a mean-field microkinetic model on r²SCAN+rVV10//rev-vdW-DF2 (worse than guessing on published processes) gives thermal ALD of Ru on Ru(0001) from Ru(MeCp)2, then O3, then H2 (doses: 10 Pa for 2 s then 100 Pa for 10 s then 100 Pa for 10 s, with 5 s purges) (remark: this model missed its lab check; the model has no sink for the precursor's carbon, so any that stays limits growth; self-limited growth) a net Ru GPC at 300 °C of 1.5 atoms/nm² and a net Ru GPC at 400 °C of 1.5 atoms/nm².

LAK on r²SCAN geometries gives a Zn atom (bonded to 4 O; to 5 O without the defect; 2.64 Å from the defect) at an O vacancy holding one H (charge +1; as H on metal; the missing O was bonded to 1 In and 3 Zn; nearest metals Zn at 1.9 Å, In at 1.9 Å, Zn at 2.1 Å, Zn at 2.6 Å and Zn at 3.3 Å) in amorphous In-Zn-O with In:Zn = 1:1 (remark: such values missed their lab check; a learned potential made the glass) a ⁶⁷Zn quadrupole coupling constant (C_Q) of 21.6 MHz.

ωB97M-V//ωB97X-D3(BJ) gives the Ni(CO)2⁻ + N2 channel of dissociative attachment to Ni(CO)2(N2) in the gas phase (remark: not checked against measurements; the double hybrid and the other functionals disagree) a minimum energy thermochemically required for the reaction at 0 K of 0.04 eV.

r²SCAN+rVV10//rev-vdW-DF2 gives the reaction SiHI2* → SiHI* + I* on Si-terminated hexagonal MoSi2(10-11) (remark: the same calculation in rev-vdW-DF2 missed its lab check; the surface itself rearranges; an adsorbate has partly split) an activation barrier relative to the adsorbed reactant of 0.20 eV.